Computed values

r²SCAN run on tetragonal Rh2CrSi (space group I4/mmm) finished: worst-axis ρ_0λ = 30.0 ×10⁻¹⁶ Ω m²
r²SCAN run on orthorhombic ScMgNi10 (space group Pmmm) finished: worst-axis ρ_0λ = 12.5 ×10⁻¹⁶ Ω m², current spin polarisation P = 17 %
r²SCAN run on tetragonal SrCu2Ge2 (space group I4/mmm) finished: worst-axis ρ_0λ = 14.7 ×10⁻¹⁶ Ω m²
r²SCAN run on orthorhombic TbFe6Ge6 (space group Cmcm) finished: worst-axis ρ_0λ = 39.9 ×10⁻¹⁶ Ω m²